Computed values

## Ag2HgSiSe4 [I-42m], +6.75% shear strain between [110] and [001]
PBEsol results
frequency of the lowest Γ-point optical mode (negative values denote imaginary frequencies): 14.83 cm-1

## tetragonal ordered Mg0.25Zn0.25Hg0.5S [I-42m]
PET-OMAD-S (machine-learned potential) results
frequency of the lowest Γ-point optical mode (negative values denote imaginary frequencies): 33.03 cm-1

## tetragonal MgAg2Cu [I4/mmm]
EAM (force field) results
frequency of the lowest Γ-point optical mode (negative values denote imaginary frequencies): 109.6 cm-1

## cubic HfRh2Al [Fm-3m]
PBEsol results
frequency of the lowest Γ-point optical mode (negative values denote imaginary frequencies): 155.9 cm-1

## triclinic AuBr3 [P-1], under an applied pressure of 4.5 GPa
HSE06+D3 results
frequency of the lowest Γ-point optical mode (negative values denote imaginary frequencies): 50.65 cm-1

## monoclinic NbNiPt [C2/c], under biaxial strain of +3% in the (001) plane
r2SCAN results
frequency of the lowest Γ-point optical mode (negative values denote imaginary frequencies): 82.79 cm-1

## KNa2P [Fm-3m]
LDA results
frequency of the lowest Γ-point optical mode (negative values denote imaginary frequencies): 134.9 cm-1

## PtTe5 [Cmmm], at 4.5 GPa
optPBE-vdW results
frequency of the lowest Γ-point optical mode (negative values denote imaginary frequencies): 33.90 cm-1

## CrB-type VB [Cmcm], +1.2% biaxial strain in the (100) plane
HSE06 results
frequency of the lowest Γ-point optical mode (negative values denote imaginary frequencies): 261.6 cm-1

## BaCu2Te2 [P-3m1]
r2SCAN results
frequency of the lowest Γ-point optical mode (negative values denote imaginary frequencies): 38.66 cm-1

## triclinic ScPtF6 [P-1]
PET-OMat-S (machine-learned potential) results
frequency of the lowest Γ-point optical mode (negative values denote imaginary frequencies): 90.32 cm-1

## orthorhombic Fr2CuAgTiS4 [C222]
HSE06 results
frequency of the lowest Γ-point optical mode (negative values denote imaginary frequencies): 15.88 cm-1